Simulation summary

| Crystal | Space group | System | Theory | Remark | Result |
|---|---|---|---|---|---|
| orthorhombic Ag2CdGeS4 | Pmn21 | nitrogen incorporated on the sulfur sublattice, crystallographic site 2a located at 0, 0.38, 0.87 | HSE06 hybrid DFT | - | (0/−) thermodynamic transition level above the valence band edge 0.67 eV; (0/−) thermodynamic transition level below the conduction band edge 1.09 eV |
| monoclinic Ba2Mg3F10 | C2/m | native magnesium interstitial | r2SCAN with HSE06 band edges | further charges may be stable | (2+/+) thermodynamic transition level above the valence band edge 8.33 eV; (2+/+) thermodynamic transition level below the conduction band edge 1.16 eV; (+/0) thermodynamic transition level above the valence band edge 8.69 eV; (+/0) thermodynamic transition level below the conduction band edge 0.79 eV |
| half-Heusler TiPtGe | - | germanium vacancy | HSE06 hybrid DFT | - | (2+/+) thermodynamic transition level above the valence band edge 0.45 eV; (2+/+) thermodynamic transition level below the conduction band edge 1.18 eV; (−/2−) thermodynamic transition level above the valence band edge 1.07 eV; (−/2−) thermodynamic transition level below the conduction band edge 0.56 eV; (2−/3−) thermodynamic transition level above the valence band edge 1.09 eV; (2−/3−) thermodynamic transition level below the conduction band edge 0.53 eV |
| Ruddlesden–Popper Ba3Zr2O7 | - | erbium incorporated on the barium sublattice, Wyckoff 4e, x = 0, y = 0, z = 0.19 | HSE06 hybrid DFT | 4f levels left out | (+/0) thermodynamic transition level above the valence band edge 4.68 eV; (+/0) thermodynamic transition level below the conduction band edge 0.00 eV |
| monoclinic Ag2Ga2SeS3 | C2 | fluorine incorporated on the selenium sublattice | HSE06 hybrid DFT | - | (+/−) thermodynamic transition level above the valence band edge 1.71 eV; (+/−) thermodynamic transition level below the conduction band edge 0.32 eV |
| triclinic HZO | P-1 | hafnium vacancy | HSE06 hybrid DFT | further charges may be stable | (+/0) thermodynamic transition level above the valence band edge 0.97 eV; (+/0) thermodynamic transition level below the conduction band edge 4.46 eV; (0/4−) thermodynamic transition level above the valence band edge 2.01 eV; (0/4−) thermodynamic transition level below the conduction band edge 3.41 eV |
| CuAlTeS | Cc | S vacancy | HSE06 hybrid DFT | - | (2+/0) thermodynamic transition level above the valence band edge 0.21 eV; (2+/0) thermodynamic transition level below the conduction band edge 2.27 eV; (0/−) thermodynamic transition level above the valence band edge 1.32 eV; (0/−) thermodynamic transition level below the conduction band edge 1.17 eV; (−/2−) thermodynamic transition level above the valence band edge 1.88 eV; (−/2−) thermodynamic transition level below the conduction band edge 0.60 eV |
| beta-gallium(III) oxide | C2/m | nitrogen incorporated on the oxygen sublattice paired with beryllium incorporated on the gallium sublattice | r2SCAN meta-GGA | - | (−/2−) thermodynamic transition level above the valence band edge 2.54 eV |
| ZnTe | F-43m | N on Te's site next to interstitial H | HSE06 hybrid DFT | the host may rearrange around N_Te–H_i(-2) | (0/2−) thermodynamic transition level above the valence band edge 2.02 eV; (0/2−) thermodynamic transition level below the conduction band edge 0.21 eV |
| Zn2SeS | P3m1 | F on Se's site | DD-RSH-CAM | - | (+/−) thermodynamic transition level above the valence band edge 2.59 eV; (+/−) thermodynamic transition level below the conduction band edge 0.69 eV |
| tetragonal Ba2HfSe2S2 | I4/mmm | aluminum incorporated on the hafnium sublattice | r2SCAN+rVV10 with HSE06 band edges | further charges may be stable | (0/−) thermodynamic transition level above the valence band edge 0.41 eV; (0/−) thermodynamic transition level below the conduction band edge 0.99 eV |
| garnet-type Ca3Zn3Te2O12 | - | fluorine incorporated on the oxygen sublattice | HSE06 hybrid DFT | further charges may be stable | (+/−) thermodynamic transition level above the valence band edge 3.35 eV; (+/−) thermodynamic transition level below the conduction band edge 0.88 eV |